Calculated properties

Q: What does DD-RSH-CAM give for Sc on La's site in orthorhombic LaScO3 (space group Pnma)?
A: The double donor level (+2/+1) above E_v is 1.33 eV, the double donor level (+2/+1) below E_c is 5.89 eV, the donor level (+1/0) above E_v is 1.45 eV, the donor level (+1/0) below E_c is 5.77 eV, the acceptor level (0/-1) above E_v is 6.28 eV and the acceptor level (0/-1) below E_c is 0.94 eV.

Q: What does r²SCAN+rVV10 with HSE06 band edges give for the Eu_Cd defect in Cd5TeS4 (space group I-4m2) (site 2a at 0 0 0, in the growth that favours it most)?
A: The midgap formation energy is 0.99 eV.

Task: estimate the DFT (r2SCAN) result for the (111) surface of rock-salt GeSe (space group Fm-3m) (ending in half a plane of Ge over Se).
Answer: average surface stress (f_xx + f_yy)/2 (positive in tension) 0.1 N/m

Task: estimate the r²SCAN+rVV10 result for Ba3Si2As4(001) surface (space group C2/c) (Si-terminated, with As beneath, from the bulk band edges).
Answer: conduction band minimum below the vacuum level 2.93 eV